compound	case	method	remark	energy relative to the polar phase [meV per 4-atom cell]
SnS-type single-layer SnGeSSe (top sublayer Ge + Se, bottom sublayer Sn + S)	in a form with no polar shift, on its own relaxed lattice	DFT (r2SCAN)	not checked against measurements	131.55
an SnS-type monolayer of SnGeSeTe (Ge and Te above, Sn and Se below)	in a form with the polar displacement along the diagonal, on its own relaxed lattice	DFT (LDA)	not checked against measurements	0.51
SnS-type monolayer PbGeSe₂ with Ge and Se in the upper half and Pb and Se in the lower half	in a form with the polar displacement turned along the zigzag axis, on the polar form's lattice	DFT (r2SCAN)	not checked against measurements	194.00
SnS-type single-layer SiGeSeTe (top sublayer Si + Se, bottom sublayer Ge + Te)	in a form that is relaxed from a start with the two planes slid opposite ways, and the metals close together between the chalcogens, on the polar form's lattice	DFT (LDA)	not checked against measurements; the gap closes away from the polar form, so it's sensitive to the k-mesh; the gap closes, so it's sensitive to the k-mesh	-295.62